Computed values

When tetragonal C3H9In (P42/n) is calculated with r²SCAN+D3(BJ), the conduction-band effective mass is 1.11 mₑ.